Task: estimate the PET-OMat-S (machine-learned potential) result for W2IrPt5 (Amm2, orthorhombic).
Answer: Voigt–Reuss–Hill shear modulus 98.82 GPa, E_Hill 265.0 GPa, highest zone-center phonon frequency of the computed cell 175.7 1/cm, VRH Poisson's ratio 0.341, longitudinal wave velocity of the polycrystalline aggregate 4.456 km/s and speed of sound (shear waves, polycrystal) 2.189 km/s